{"compound": "CrMoN2", "space_group": "P-3m1", "method": "r²SCAN", "remark": "doubtful", "enthalpy of formation [eV/atom]": -0.47}